DFT results

Crystal & Symmetry & Case & Theory & Remark & Result \\
\hline
TaB & Cmcm & - & PBEsol + Boltzmann transport & the same calculation in r2SCAN missed its lab check & a-axis phonon-limited resistivity at 295 K 10.8 μΩ·cm; b-axis phonon-limited resistivity at 295 K 7.63 μΩ·cm; electrical resistivity due to phonon scattering at 295 K, current along c 7.29 μΩ·cm; phonon-limited electrical resistivity at 295 K, averaged over directions 8.32 μΩ·cm \\
indium(III) arsenide & - & yttrium at the indium position (Y$_\text{In}$) & r²SCAN+rVV10 & - & minimum Y–As interatomic distance in charge state 0 2.74 Å; distance of the Y atom from the lattice site, charge 0 0.16 Å \\
gas-phase reaction RuCp(dmpd) + NH3 → RuCp(NH2) + Hdmpd & - & dmpd: 2,4-dimethylpentadienyl & transition-state theory on r²SCAN-D4//PBE0-D3(BJ) & not checked against measurements; the saddle lies below the separated products; the barrier from the reactants' complex may be much higher & log10 of the reaction frequency per molecule (s⁻¹) in 100 Pa of co-reactant at 200 °C -13.2; log10 of the reaction frequency per molecule (s⁻¹) in 100 Pa of co-reactant at 300 °C -9.1; log10 of the reaction frequency per molecule (s⁻¹) in 100 Pa of co-reactant at 400 °C -6.3 \\
one Zn atom filling a single Si vacancy 5.4 Å beneath the Sc-terminated (010) facet of ScSi & - & axes c < a < b & RPBE on rescaled rev-vdW-DF2 geometries & the same calculation in rev-vdW-DF2 missed its lab check on pure metals; run without spin, though it may be magnetic & energy to replace one silicon atom with zinc using the elemental solids as reservoirs 1.00 eV \\